DFT results

Within anisotropic Eliashberg theory in r2SCAN, Zr8N9 [P-31m] (spin-orbit: if heavy) is found to have an anisotropic Eliashberg Tc (r2SCAN, with any spin-orbit correction) of 6.6 K.

Within GGA-PBEsol, the PdOsZrHfSb2 (11-20) surface [R3m] is found to have a work function Φ of 4.11 eV.